{"compound": "Rb2GeO3", "space_group": "Cmc21", "method": "DFT (r2SCAN)", "ΔE_f [eV/atom]": -1.87}
{"compound": "NiPtAl₂", "space_group": "Fm3̄m", "method": "r2SCAN+rVV10", "ΔE_f [eV/atom]": -0.84}
{"compound": "Rb2AlO(BO3)", "space_group": "P-6", "method": "DFT (r2SCAN)", "ΔE_f [eV/atom]": -2.51}
{"compound": "GdSc22NbTe12Se24", "space_group": "Pm", "method": "r2SCAN+rVV10", "ΔE_f [eV/atom]": -1.71}